Computed values

TaMoGeSi$_{3}$ in Amm2 by PET-OMat-S (machine-learned potential) → energy of formation -0.3 eV per atom